{"compound": "amorphous In-Ga-Zn oxide (In:Ga:Zn = 5:1:3)", "system": "O atom (bonded to 3 In and 1 Zn; to 3 In without the defect; 3.72 Å from the defect) at an O vacancy (charge 0; the missing O was bonded to 3 In; nearest metals In at 2.0 Å, Zn at 2.2 Å, In at 2.4 Å, In at 2.5 Å and In at 2.9 Å)", "method": "HSE06 on r2SCAN geometries", "remark": "such values missed their lab check; a learned potential made the glass; the structure isn't a minimum in HSE06; it may ionize in a larger cell", "C_Q (e²qQ/h) of ¹⁷O [MHz]": -3.16}
{"compound": "low-density a-InGaZnO4 (ρ = 5.24 g/cm³)", "system": "O atom (bonded to 1 In, 1 Ga and 1 Zn at 1.84 to 2.05 Å), defect-free, quenched sample 6", "method": "r2SCAN meta-GGA", "remark": "such values missed their lab check; a learned potential made the glass", "C_Q (e²qQ/h) of ¹⁷O [MHz]": 4.48, "quadrupole asymmetry parameter η": 0.16}
{"compound": "amorphous phase of In-Ga-Zn-O with 2:2:1 cation stoichiometry", "system": "O atom (bonded to 1 In and 2 Ga; 3.42 Å from the defect) at interstitial H (charge -1; as H on metal; nearest metals In at 1.9 Å, In at 2.0 Å, In at 2.2 Å, Zn at 2.9 Å and Ga at 3.2 Å)", "method": "LAK on r2SCAN geometries", "remark": "such values missed their lab check; a learned potential made the glass; usually not the lowest form at this charge", "C_Q (e²qQ/h) of ¹⁷O [MHz]": 5.33}
{"compound": "amorphous phase of In-Ga-Zn-O with 2:1:1 cation stoichiometry", "system": "O atom (bonded to 1 In and 2 Ga; 2.87 Å from the defect) at interstitial H (charge +1; as a hydroxyl; nearest metals In at 2.6 Å, In at 2.8 Å, In at 2.8 Å, In at 3.0 Å and Ga at 3.1 Å)", "method": "LAK on r2SCAN geometries", "remark": "such values missed their lab check; a learned potential made the glass", "C_Q (e²qQ/h) of ¹⁷O [MHz]": 5.98}
{"compound": "amorphous form of Ga2O3", "system": "O atom (of a hydroxyl; neighbours Ga at 1.87 Å (which has 4 O), Ga at 1.95 Å (5 O); H at 1.002 Å; 1.0 Å from the defect) at interstitial H (charge +1; as a hydroxyl; nearest metals Ga at 2.4 Å, Ga at 2.4 Å, Ga at 2.7 Å, Ga at 2.7 Å and Ga at 2.7 Å)", "method": "LAK on r2SCAN geometries", "remark": "such values missed their lab check; a learned potential made the glass; the sign means little, as η is near 1", "C_Q (e²qQ/h) of ¹⁷O [MHz]": 6.13, "quadrupole asymmetry parameter η": 0.93}
{"compound": "amorphous In-Zn-O with In:Zn = 1:1", "system": "O atom (bonded to 3 In and 1 Zn; 2.96 Å from the defect) at interstitial H (charge -1; as H on metal; nearest metals Zn at 1.6 Å, In at 2.1 Å, In at 2.3 Å, Zn at 2.6 Å and Zn at 3.1 Å)", "method": "r2SCAN meta-GGA", "remark": "such values missed their lab check; a learned potential made the glass; usually not the lowest form at this charge; includes a lasting rearrangement of the glass", "C_Q (e²qQ/h) of ¹⁷O [MHz]": 2.74, "quadrupole asymmetry parameter η": 0.87}
{"compound": "amorphous Ga-Zn-O with Ga:Zn = 2:1", "system": "O atom (bonded to 2 Ga and 2 Zn; 3.98 Å from the defect) at an O vacancy (charge 0; the missing O was bonded to 3 Ga; nearest metals Ga at 1.4 Å, Ga at 1.6 Å, Ga at 2.3 Å, Zn at 3.2 Å and Ga at 3.3 Å)", "method": "r2SCAN meta-GGA", "remark": "such values missed their lab check; a learned potential made the glass", "C_Q (e²qQ/h) of ¹⁷O [MHz]": 2.52, "quadrupole asymmetry parameter η": 0.85}
{"compound": "amorphous In-Ga-Zn oxide (In:Ga:Zn = 1:2:1)", "system": "O atom (bonded to 2 Ga and 1 Zn; 3.98 Å from the defect) at an O vacancy holding one H (charge -1; as H on metal; the missing O was bonded to 3 Ga; nearest metals In at 1.6 Å, Zn at 1.7 Å, In at 2.6 Å, Ga at 2.7 Å and Zn at 3.9 Å)", "method": "r2SCAN meta-GGA", "remark": "such values missed their lab check; a learned potential made the glass; metals trap two of the electrons, and in HSE06 such forms are almost never as stable as charge +1", "C_Q (e²qQ/h) of ¹⁷O [MHz]": 5.82, "quadrupole asymmetry parameter η": 0.50}
{"compound": "amorphous phase of In-Ga-Zn-O with 1:1:4 cation stoichiometry", "system": "O atom (bonded to 1 In, 1 Ga and 2 Zn; 3.19 Å from the defect) at an O vacancy (charge +2; the missing O was bonded to 2 Ga and 1 Zn; nearest metals Zn at 2.6 Å, Ga at 3.0 Å, Zn at 3.1 Å, Ga at 3.1 Å and In at 3.1 Å)", "method": "HSE06 on r2SCAN geometries", "remark": "such values missed their lab check; a learned potential made the glass; includes a lasting rearrangement of the glass", "C_Q (e²qQ/h) of ¹⁷O [MHz]": 1.35}
{"compound": "amorphous phase of In-Ga-Zn-O with 10:1:1 cation stoichiometry", "system": "O atom (bonded to 2 In and 1 Ga; 3.10 Å from the defect) at an O vacancy holding one H (charge +1; as H on metal; the missing O was bonded to 3 In; nearest metals In at 1.8 Å, In at 2.2 Å, In at 2.3 Å, In at 3.2 Å and In at 3.6 Å)", "method": "LAK on r2SCAN geometries", "remark": "such values missed their lab check; a learned potential made the glass", "C_Q (e²qQ/h) of ¹⁷O [MHz]": 4.14}
{"compound": "amorphous phase of In-Ga-Zn-O with 4:1:1 cation stoichiometry", "system": "O atom (bonded to 4 In; 3.76 Å from the defect) at interstitial H (charge -1; as a hydroxyl; nearest metals In at 2.6 Å, In at 2.6 Å, Zn at 2.7 Å, In at 2.8 Å and In at 2.8 Å)", "method": "HSE06 on r2SCAN geometries", "remark": "such values missed their lab check; a learned potential made the glass; metals trap two of the electrons, and in HSE06 such forms are almost never as stable as charge +1; the sign means little, as η is near 1", "C_Q (e²qQ/h) of ¹⁷O [MHz]": -1.45}
{"compound": "amorphous phase of In-Ga-Zn-O with 1:1:2 cation stoichiometry", "system": "O atom (bonded to 1 In, 1 Ga and 1 Zn; 3.25 Å from the defect) at an O vacancy (charge 0; the missing O was bonded to 1 In and 2 Ga; nearest metals Ga at 1.5 Å, Ga at 1.6 Å, In at 2.3 Å, Zn at 3.1 Å and Ga at 3.4 Å)", "method": "LAK on r2SCAN geometries", "remark": "such values missed their lab check; a learned potential made the glass", "C_Q (e²qQ/h) of ¹⁷O [MHz]": 5.17}